{"formula": "Co1 Ru2 Ta1", "sg": "P4/mmm, No. 123", "xc": "r2SCAN", "rigidity modulus [GPa]": 102, "Young's modulus E [GPa]": 269}
{"formula": "Cs1 F40 In6 N2 O4 Rb1 Sc6", "sg": "Pm, No. 6", "xc": "r2SCAN", "rigidity modulus [GPa]": 30, "Young's modulus E [GPa]": 73}
{"formula": "Cr2 Mn1 Te6 V1", "sg": "P-31c, No. 163", "xc": "r2SCAN", "rigidity modulus [GPa]": 27, "Young's modulus E [GPa]": 69}
{"formula": "CrN", "sg": "P-6m2", "xc": "r2SCAN", "rigidity modulus [GPa]": 192, "Young's modulus E [GPa]": 451, "measured": "CrN (Fm-3m): Young's modulus 400 GPa (298 K)"}
{"formula": "AlN", "sg": "R-3m", "xc": "r2SCAN", "rigidity modulus [GPa]": 81, "Young's modulus E [GPa]": 208, "measured": "AlN (P63mc): shear modulus 127 GPa (ceramic); AlN (phase not stated): Young's modulus 310 GPa (ceramic, liquid-phase sintered)"}
{"formula": "Mn4GaGe", "sg": "P-6m2", "xc": "r2SCAN", "rigidity modulus [GPa]": 50, "Young's modulus E [GPa]": 126}
{"formula": "F5 Mn2", "sg": "C2/m, No. 12", "xc": "r2SCAN+U", "rigidity modulus [GPa]": 24, "Young's modulus E [GPa]": 66}
{"formula": "C4 Ga1 V8", "sg": "C2/m, No. 12", "xc": "r2SCAN", "rigidity modulus [GPa]": 88, "Young's modulus E [GPa]": 233}